First-principles data

Q: What does HSE06 give for monoclinic La$_4$SbSeTe$_2$ (P2/m)?
A: The near-Fermi-level density of states (DOS, window half-width ≈ 0.4 eV) is 0.427 states/eV per atom.